Calculated properties

With LAK on r²SCAN geometries, we obtain for an O atom (bonded to 2 Ga and 1 Zn; to 1 In, 1 Ga and 1 Zn without the defect; 2.17 Å from the defect) at an O vacancy (charge +2; the missing O was bonded to 1 Ga and 2 Zn; nearest metals Zn at 2.2 Å, Ga at 2.3 Å, Zn at 2.5 Å, Zn at 3.1 Å and Ga at 3.7 Å) in reduced-density amorphous InGaZnO4 (ρ = 5.53 g cm⁻³) (remark: such values missed their lab check; a learned potential made the glass) a ¹⁷O quadrupole coupling C_Q (eQV_zz/h) of 5.81 MHz.